Crystal; Symmetry; measured; Method; Remark; Result
cubic manganese scandium oxide (MnSc₂O₄); Fd3̄m; -; r²SCAN+U+rVV10; -; "largest atomic moment 4.11 μB; magnetisation 0.00 T; lead of parallel spins over the best other order -6 meV per magnetic atom"
hexagonal iron antimonide (Fe₃Sb); P6₃/mmc; -; DFT (r2SCAN); -; "largest atomic moment 2.78 μB; magnetisation 1.65 T; size of the spin polarisation at Fermi level 34 %; lead of parallel spins over the best other order 45 meV per magnetic atom"
orthorhombic thorium uranium carbide (ThU₃C₄); Cmmm; -; DFT (r2SCAN); the magnetic order is undecided; "largest atomic moment 1.46 μB; magnetisation 0.01 T; size of the spin polarisation at Fermi level 21 %"
hexagonal sodium niobium nitride (NaNb₃N₄); P6₃/mmc; -; DFT (r2SCAN); -; "largest atomic moment 0.28 μB; magnetisation 0.00 T; size of the spin polarisation at Fermi level 0.00 %"
monoclinic magnesium nickel oxide (MgNiO₂); Pm; -; r²SCAN+U; -; "largest atomic moment 1.66 μB; magnetisation 0.00 T; lead of parallel spins over the best other order -14 meV per magnetic atom"
monoclinic cobalt germanide (Co₇Ge₂); P2₁/m; -; DFT (r2SCAN); -; "largest atomic moment 1.80 μB; magnetisation 1.28 T; size of the spin polarisation at Fermi level 57 %; lead of parallel spins over the best other order 50 meV per magnetic atom"
rhombohedral nickel titanium tungsten oxide (NiTiW₃O₁₂); R3̄; -; hybrid DFT (HSE06); the magnetic order is undecided; "largest atomic moment 1.75 μB; magnetisation 0.08 T"
Ni7Pt2; C2/m; -; DFT (r2SCAN); -; "largest atomic moment 0.93 μB; magnetisation 0.69 T; size of the spin polarisation at Fermi level 64 %; lead of parallel spins over the best other order 21 meV per magnetic atom"
tetragonal manganese silicide (MnSi); P4/mmm; MnSi (B20, P213): ordered moment = 0.4 μB (for Mn, approximate, low-temperature helical phase), saturation magnetisation = 0.205 T (bulk); DFT (r2SCAN); -; "largest atomic moment 1.71 μB; magnetisation 0.00 T; size of the spin polarisation at Fermi level 0.00 %; lead of parallel spins over the best other order -66 meV per magnetic atom"
orthorhombic cerium osmium boride (CeOs₂B₂); Fddd; -; DFT (r2SCAN); the magnetic order is undecided; "largest atomic moment 0.54 μB; magnetisation 0.07 T; size of the spin polarisation at Fermi level 66 %; lead of parallel spins over the best other order 2 meV per magnetic atom"
tetragonal Mn-Al compound Mn₉Al; P4/mmm; -; DFT (r2SCAN); the magnetic order is undecided; "largest atomic moment 3.86 μB; magnetisation 0.29 T; size of the spin polarisation at Fermi level 16 %"
monoclinic GeTa₁₆Mo₈Se₄₇; Cm; -; DFT (r2SCAN); the magnetic order is undecided; "largest atomic moment 0.25 μB; magnetisation 0.01 T"